BiSnSbO6 [P312] by r2SCAN shifted to the HSE06 gap + spin-orbit coupling => long-wavelength limit of the optical refractive index n_∞ 2.14, high-frequency dielectric constant ε_∞ 4.60, index of refraction n for 589 nm light 2.23, zero-frequency electronic birefringence Δn(0) 0.014, birefringence at a wavelength of 589 nm 0.005, Abbe no. 17
tetragonal Na3WH8 [I-42m, no. 121] by r2SCAN shifted to the HSE06 gap => long-wavelength limit of the optical refractive index n_∞ 1.83, high-frequency dielectric constant ε_∞ 3.36, index of refraction n for 589 nm light 1.91, zero-frequency electronic birefringence Δn(0) 0.026, birefringence at a wavelength of 589 nm 0.090, lowest photon energy with direct absorption coefficient α_dir ≥ 1 μm⁻¹ 2.74 eV
orthorhombic Ag2BAsS4 [Pmn21, no. 31] by r2SCAN shifted to the HSE06 gap => long-wavelength limit of the optical refractive index n_∞ 2.96, high-frequency dielectric constant ε_∞ 8.75, index of refraction n for 589 nm light 3.63, zero-frequency electronic birefringence Δn(0) 0.757, birefringence at a wavelength of 589 nm 1.703, lowest photon energy with direct absorption coefficient α_dir ≥ 1 μm⁻¹ 2.05 eV
orthorhombic CaInAlS4 [Cmcm, no. 63] by r2SCAN shifted to the HSE06 gap => long-wavelength limit of the optical refractive index n_∞ 2.17, high-frequency dielectric constant ε_∞ 4.71, index of refraction n for 589 nm light 2.26, zero-frequency electronic birefringence Δn(0) 0.101, birefringence at a wavelength of 589 nm 0.115, lowest photon energy with direct absorption coefficient α_dir ≥ 1 μm⁻¹ 3.22 eV